Ag7Hf6F31 (No. 148)
functional: r2SCAN0
calculated bandgap energy: 5.9 eV